According to r²SCAN+rVV10, SiH2(NEt2)2 adsorbed on bare GaN(10-10) (coverage 0.55 per nm², intact) (remark: partly dissociated, with a bond stretched by over 18%) has a minimum N-Ga distance between adsorbate N and surface Ga of 1.96 Å, a minimum Si-N distance between adsorbate Si and surface N of 1.76 Å, a largest adsorption-induced change in Si-N bond length of 0.426 Å, a largest adsorption-induced change in C-N bond length of 0.041 Å and a largest adsorption-induced change in Si-H bond length of -0.013 Å.